{"formula": "defect complex of C_O and H near the interface of amorphous Al2O3 on amorphous In3GaZn2O8", "case": "5.3 Å into the amorphous In3GaZn2O8 from interface 1", "xc": "HISS", "remark": "one site in one model; one charge is only metastable; the passivant doesn't stay bonded at the defect; includes a wider rearrangement of the stack; an unsure charge correction; its depth differs with its charge; the same calculation in HSE06 missed its lab check", "thermodynamic transition level ε(+5/+4) relative to the valence band maximum of amorphous In3GaZn2O8 [eV]": 7.54}
{"formula": "defect complex of N_O and H near the interface of amorphous HfO2 on amorphous In3GaZn2O8", "case": "0.5 Å into the amorphous In3GaZn2O8 from interface 1", "xc": "HISS", "remark": "one site in one model; a metastable level in HSE06; the passivant doesn't stay bonded at the defect; a nearby site is lower; a lower state of another sort isn't counted; includes a wider rearrangement of the stack; the same calculation in HSE06 missed its lab check", "thermodynamic transition level ε(+5/+4) relative to the valence band maximum of amorphous In3GaZn2O8 [eV]": 1.67}